Task: estimate the DFT-r2SCAN result for the (11-20) surface of Ta2NbWC2 (space group P3m1) (4.6 Å film).
Answer: surface energy σ 3.48 J m-2

Task: estimate the DFT (LDA) result for the (100) surface plane of Zr₄TiIn₃ (space group #139) (slab thickness = 6.5 Å) (remark: doubtful: it includes the strain energy of another functional's geometry).
Answer: surface energy σ 1.69 J m-2

Q: What does DFT-r2SCAN give for the (110) surface plane of Ba₂AuP (space group #225) (slab thickness = 13.8 Å)?
A: The surface energy σ is 0.55 J m-2.

Task: estimate the MS-B86bl result for the (001) surface plane of FeCo₃Ge (space group #63) (slab thickness = 4.0 Å) (remark: doubtful: it includes the strain energy of another functional's geometry).
Answer: surface energy σ 2.02 J m-2

Task: estimate the SevenNet-l3i5 (machine-learned potential) result for the (100) surface of Ta2RuSi2 (space group C2/m) (8.6 Å film).
Answer: surface energy σ 2.05 J m-2

Q: What does DFT-PBEsol give for the (11-20) surface of CuAlSe2 (space group R3m) (7.9 Å film)?
A: The surface energy σ is 0.29 J m-2.

Task: estimate the DFT-PBEsol result for the (100) surface plane of Ta₈Nb₅ (space group #2) (slab thickness = 15.7 Å).
Answer: surface energy σ 2.71 J m-2

Q: What does r2SCAN+SOC give for the (11-20) surface plane of Mg₄RhPd₂Au (space group #166) (slab thickness = 11.1 Å) (remark: doubtful: it includes the strain energy of another functional's geometry)?
A: The surface energy σ is 1.23 J m-2.

Q: What does SevenNet-l3i5+D3(BJ) (machine-learned potential) give for the (010) surface plane of CaLaAgTe₃ (space group #11) (slab thickness = 10.8 Å)?
A: The surface energy σ is 0.89 J m-2.

Task: estimate the PBEsol+SOC result for the (001) surface plane of NdP₅ (space group #11) (slab thickness = 10.4 Å) (remark: doubtful: the result may owe much to the strain of another method's geometry).
Answer: surface energy σ 0.96 J m-2

Q: What does PET-OMat-S (machine-learned potential) give for the (100) surface plane of CaNiSi₃ (space group #107) (slab thickness = 4.0 Å)?
A: The surface energy σ is 0.98 J m-2.

Task: estimate the HSEsol result for the (110) surface plane of Nb₃W₄Mo (space group #99) (slab thickness = 6.7 Å) (remark: doubtful: it includes the strain energy of another functional's geometry).
Answer: surface energy σ 3.48 J m-2